Task: estimate the HISS result for an atomically thin sheet of HfW2O8 [No. 164] (2 layers).
Answer: calculated band gap 6.12 eV

Task: estimate the HISS+SOC result for In4GaP4As [No. 119].
Answer: calculated band gap 1.60 eV

Task: estimate the GGA-PBEsol result for the (10-10) surface of YAgAl4Ge2 [R-3m] (3.6 Å film).
Answer: calculated band gap 0.00 eV

Task: estimate the PET-OMat-S (machine-learned potential) result for CuMnGaSeS2 [No. 1] (remark: not the ground state).
Answer: formation energy -0.53 eV/atom

Q: What does GGA-PBEsol give for the (101) surface of Nb4CrSi3 [I4/mcm] (4.4 Å film)?
A: The work function is 4.24 eV.

Q: What does PET-OMAD-S (machine-learned potential) give for P substituting for S (site 4 of 4) in CdZn5S4Te2 [P3m1] (1 in 16)?
A: The substitution energy is 1.86 eV.

Task: estimate the SevenNet-l3i5 (machine-learned potential) result for Ti6CoSe2 [No. 189].
Answer: shear modulus (Hill average) 33.05 GPa, Young's modulus (Hill average) 89.25 GPa, elastic constant C11 138.9 GPa, elastic constant C12 92.69 GPa, elastic constant C13 80.20 GPa and elastic constant C33 116.9 GPa

Task: estimate the r²SCAN result for C on the N site (next to 1 Ga, 2 Ge and 1 Zn) in Zn3Ga2Ge3N8 [No. 81] (1 in 16).
Answer: calculated widest gap near the Fermi level 1.329 eV and calculated gap between filled and empty levels 0.000 eV

Q: What does r²SCAN give for La3Pd2Si2N3 [No. 139]?
A: The density of states within about 0.2 eV of the Fermi level is 0.374 states/eV per atom.

Task: estimate the r²SCAN result for In on the Al site in Pd2Au2Al [No. 139] (1 in 5).
Answer: lattice constant a 2.989 Å, lattice constant c 17.79 Å, mean distance from the doped site to its 8 nearest neighbours 2.678 Å and change in volume per atom 1.874 %

Task: estimate the SG4 result for Si on the P site (next to 3 Nb and 3 Ta) in Ta2Nb4As3P3 [No. 5] (1 in 9) (remark: doubtful: it includes the strain energy of another functional's geometry).
Answer: substitution energy 1.42 eV

Q: What does HSE give for H on the O site (site 2 of 2) in ramsdellite TiO2 (1 in 16) (remark: doubtful: it includes the strain energy of another functional's geometry)?
A: The substitution energy is 4.13 eV.

Task: estimate the GGA-PBEsol result for the (110) surface of HfZr2Zn3 [P4/mmm] (4.6 Å film).
Answer: density of states within about 0.2 eV of the Fermi level 1.431 states/eV per atom

Task: estimate the PET-MAD-S 1.6 (machine-learned potential) result for NbRuGe (11-20) [No. 187] (10.6 Å film).
Answer: surface energy 2.39 J/m2

Q: What does BEEF-vdW give for Hf2CSb (11-20) [No. 194] (6.8 Å film)?
A: The work function is 4.09 eV.

Q: What does r²SCAN give for Ni6AlCu [No. 12]?
A: The volume is 10.9 Å³/atom.